Calculated properties

crystal	symmetry	case	functional	remark	ΔEB(F 1s) relative to F_O (q = +1) [eV]	initial-state contribution to the F 1s core-level shift relative to substitutional F on the O site in charge state +1 [eV]	core-hole screening contribution to the F 1s binding-energy shift with respect to substitutional F_O with charge +1 [eV]
alpha-quartz SiO2	P3221	Hf on Si's site next to interstitial F, charge -1, atom: F with 1 Hf at 2.00 Å and 3 O at 2.48 to 2.56 Å, part of the defect	r²SCAN ΔSCF	such values missed their lab check, which had only other elements	-7.66	-7.02	-0.64